First-principles data

Crystal, Symmetry, Case, Functional, Result, lab value
In3Al3P5As, Pmm2, -, MACE-MPA-0 (machine-learned potential), volume 23.9 Å³ per atom, -
wurtzite AlN, P63mc, "+2.4% uniaxial strain along [11-20], other dimensions held", DFT (PBEsol), calculated smallest direct gap 3.842 eV, unstrained AlN (P63mc): band gap = 6.28 eV
tetragonal MoReO6, P4mm, uniaxially strained by +3% along [100], DFT (PBEsol), volume 13.6 Å³ per atom, -
tetragonal CuNiRh, I4mm, +1% (001) biaxial strain, DFT (PBE), density of states within about 0.2 eV of the Fermi level 1.252 states/eV per atom; mean Fermi velocity 2.786 10⁵ m/s; spin polarisation near the Fermi level -44.13 %; largest spin moment on one atom 0.699 μB; energy relative to the unstrained cell 0.899 meV/atom, -
Zr2Co2BiSb, R3m, -, DFT (PBEsol), volume 18.7 Å³ per atom, -
orthorhombic Pb8ZnPd, C222, +2.4% (010) biaxial strain, DFT (PBEsol), volume 27.9 Å³ per atom, -
rhombohedral ordered Sc0.8In0.2N, R-3m, -, DFT (PBEsol), mean electron mass 0.36 electron masses, -
monoclinic WHfN2, C2/m, -, LAK, density of states within about 0.4 eV of the Fermi level 0.296 states/eV per atom, -
trigonal MoNbCSi, P3m1, "P3m1 chemical order, 57% hetero-pairs", AM05, volume 12.9 Å³ per atom, -
B1 RbBr, -, -, DFT (PBEsol), mean electron mass 0.36 electron masses, -
hexagonal FeRb6O4, P63mc, -, DFT (r2SCAN), largest spin moment on one atom 3.910 μB, -
Co3Ni3Cd2C2, P4mm, "+1.5% biaxial strain in the (110) plane, other dimensions held", DFT (PBE), "density of states within about 0.2 eV of the Fermi level 0.830 states/eV per atom; spin polarisation near the Fermi level 13.82 %; largest spin moment on one atom 0.479 μB; energy relative to the unstrained cell 6.657 meV/atom; mean in-plane stress, positive in tension 5.849 GPa", -
hexagonal Pt2Si, P63/mmc, 12 GPa, DFT (PBE), lattice constant a 4.075 Å; density 16.21 g/cm³; mean distance to the nearest neighbour 2.497 Å; shortest distance from Si to its first shell of neighbours 2.353 Å; longest distance from Si to its first shell of neighbours 2.353 Å; change in volume -6.027 %, "Pt2Si (α, ZrH2 type, I4/mmm) at ambient pressure: density = 15.196 g/cm³ (at 34 at.% Si, X-ray density)"
hexagonal Zn2Ti, P63/mmc, uniaxially strained by -1.5% along [11-20], TPSS, net moment 0.42 μB per atom, -
trigonal ordered MoSSe0.5Te0.5, P3m1, uniaxially strained by +1% along [0001], PBE+D2, calculated band gap 0.24 eV, -
hexagonal MoTiN2, P-6m2, -1% (0001) biaxial strain, CHGNet 0.3.0 (machine-learned potential), volume 9.8 Å³ per atom, -